Computed values

LAK predicts that MgGeN2 (P3m1, No. 156) has a lowest optical phonon at the zone centre (negative if imaginary) of 172.0 cm⁻¹. CHGNet 0.3.0 (machine-learned potential) predicts that CdZnHg2Te4 (P-42m) (+3% uniaxial strain along [001]) has a lowest optical phonon at the zone centre (negative if imaginary) of -26.72 cm⁻¹. DFT (PBEsol) predicts that GaAlP2 (Cm, No. 8) (-0.8% biaxial strain in the (001) plane) has a lowest optical phonon at the zone centre (negative if imaginary) of 80.13 cm⁻¹, a mean electronic relative permittivity of 9.394 and a long-wavelength refractive index (mean over directions) of 3.065. optB88-vdW gives GaAlAs2 (P-3m1, No. 164) a lowest optical phonon at the zone centre (negative if imaginary) of 63.56 cm⁻¹. DFT (PBEsol) gives CdZnS2 (P3m1, No. 156) a lowest optical phonon at the zone centre (negative if imaginary) of 51.31 cm⁻¹, a mean electronic relative permittivity of 6.180 and a long-wavelength refractive index (mean over directions) of 2.486. DFT (PBEsol) predicts that WP (P-6m2, No. 187) (-3% biaxial strain in the (0001) plane) has a lowest optical phonon at the zone centre (negative if imaginary) of 409.6 cm⁻¹. DFT (PBEsol) gives InAlAsSb (P3m1) a lowest optical phonon at the zone centre (negative if imaginary) of 40.26 cm⁻¹. GFN1-xTB (tight binding) predicts that an isolated sheet of PtSSe (-0.8% biaxial strain in its plane) has a lowest optical phonon at the zone centre (negative if imaginary) of 173.8 cm⁻¹. MACE-MPA-0 (machine-learned potential) gives Au2MgInSn (P-6m2, No. 187) a lowest optical phonon at the zone centre (negative if imaginary) of 30.50 cm⁻¹. PET-OMAD-S (machine-learned potential) predicts that Ag9InSbBi (P3m1, No. 156) has a lowest optical phonon at the zone centre (negative if imaginary) of 49.37 cm⁻¹. RPBE predicts that rock salt InN (+0.75% biaxial strain in the (001) plane) has a lowest optical phonon at the zone centre (negative if imaginary) of 199.5 cm⁻¹. PET-OMAD-S (machine-learned potential) gives Y2Ga2AlN5 (I-4m2, No. 119) a lowest optical phonon at the zone centre (negative if imaginary) of 48.73 cm⁻¹. DFT (r2SCAN) gives anti-K2NiF4-type Ca4Sb2O (-3% biaxial strain in the (001) plane) a lowest optical phonon at the zone centre (negative if imaginary) of -37.29 cm⁻¹. PBE+D3(BJ) gives CaI2 (P63mc, No. 186) a lowest optical phonon at the zone centre (negative if imaginary) of 19.13 cm⁻¹, a mean electronic relative permittivity of 3.871, a long-wavelength refractive index (mean over directions) of 1.968 and a birefringence (extraordinary less ordinary index) of -0.069. In the lab, CaI2 (P-3m1) shows a refractive index of 1.8 (at 410 nm). PET-MAD-S 1.6+D3(BJ) (machine-learned potential) gives rhombohedral InSe (+2.25% uniaxial strain along [11-20], other dimensions held) a lowest optical phonon at the zone centre (negative if imaginary) of 36.02 cm⁻¹. SevenNet-0+D3(BJ) (machine-learned potential) gives Mg3Sb2 (P-3m1) (-3% biaxial strain in the (10-10) plane, other dimensions held) a lowest optical phonon at the zone centre (negative if imaginary) of 81.82 cm⁻¹. PET-OMat-S (machine-learned potential) predicts that MnFeB8 (P2/m, No. 10) has a lowest optical phonon at the zone centre (negative if imaginary) of 265.0 cm⁻¹. PET-MAD-S 1.6 (machine-learned potential) predicts that Zr3Si3N8 (Pm, No. 6) has a lowest optical phonon at the zone centre (negative if imaginary) of 42.22 cm⁻¹. GFN1-xTB (tight binding) gives Ag (R-3m, No. 166) a lowest optical phonon at the zone centre (negative if imaginary) of 55.88 cm⁻¹. PET-MAD-S 1.6 (machine-learned potential) gives Sc3InN4 (P4/mmm, No. 123) (+2% uniaxial strain along [100], other dimensions held) a lowest optical phonon at the zone centre (negative if imaginary) of 126.0 cm⁻¹. vdW-DF-cx predicts that rock salt RbH (+1.5% biaxial strain in the (001) plane) has a lowest optical phonon at the zone centre (negative if imaginary) of 383.9 cm⁻¹. GFN1-xTB (tight binding) predicts that HfZr3Se8 (P-3m1, No. 164) (+1.6% biaxial strain in the (0001) plane, other dimensions held) (remark: doubtful: it relaxed to a cell whose proportions differ from the given one's by over 8%) has a lowest optical phonon at the zone centre (negative if imaginary) of 35.44 cm⁻¹. PET-OMAD-S (machine-learned potential) gives an isolated sheet of MoSe2 (+1.5% biaxial strain in its plane) a lowest optical phonon at the zone centre (negative if imaginary) of 161.3 cm⁻¹. DFT (r2SCAN) predicts that rock salt LiCl (Fm-3m, No. 225) (+2% uniaxial strain along [111]) (remark: doubtful) has a lowest optical phonon at the zone centre (negative if imaginary) of 138.3 cm⁻¹. optB88-vdW predicts that VN (P-6m2, No. 187) (on the lattice of WN) has a lowest optical phonon at the zone centre (negative if imaginary) of 169.8 cm⁻¹. DFT (PBE) predicts that Ge3Si (P3m1, No. 156) (-1.5% uniaxial strain along [0001], other dimensions held) has a lowest optical phonon at the zone centre (negative if imaginary) of 56.90 cm⁻¹. PET-MAD-S 1.6 (machine-learned potential) predicts that HfZr3Mo2N6 (P-3m1, No. 164) has a lowest optical phonon at the zone centre (negative if imaginary) of 72.50 cm⁻¹. DFT (PBE) gives Al4P2AsSb (R3m, No. 160) a lowest optical phonon at the zone centre (negative if imaginary) of 50.84 cm⁻¹. SevenNet-0 (machine-learned potential) predicts that In4PAs3 (P3m1, No. 156) has a lowest optical phonon at the zone centre (negative if imaginary) of 34.32 cm⁻¹. DFT (r2SCAN) predicts that LiLaZrTiO6 (P2/m, No. 10) has a lowest optical phonon at the zone centre (negative if imaginary) of -255.0 cm⁻¹. PET-OMAD-S (machine-learned potential) gives Sr2CaMoO6 (I4/m, No. 87) a lowest optical phonon at the zone centre (negative if imaginary) of -85.52 cm⁻¹. DFT-LDA gives CuO (P42/mmc, No. 131) (+2.4% uniaxial strain along [001]) a lowest optical phonon at the zone centre (negative if imaginary) of 172.5 cm⁻¹.